Simulation summary

According to LDA, zinc-blende SiGe ((110)-plane biaxial strain: +2%) has a strain energy of 9.655 meV per atom and a mean in-plane normal stress in the tension-positive convention of 3.616 GPa.